Simulation summary

formula, space group, method, net magnetic moment μ [μB/atom]
Cs3NiO3, P-1, r2SCAN+U, 0.00
Ca7ZrIrZn, Cmcm, r²SCAN, 0.05
hexagonal CsBa5Ta4Nb2O18, P-6m2, r²SCAN, 0.00
CuV3O8, P-1, GGA-PBEsol, 0.00
tetragonal BiSnSe2, P4/mmm, r2SCAN+rVV10, 0.00
cubic ZrNb2W, Fm-3m, GGA-PBEsol, 0.00
monoclinic LiGe3As3, C2/m, r2SCAN+rVV10, 0.00
CsCl-type LiHg, Pm-3m, r2SCAN+rVV10, 0.00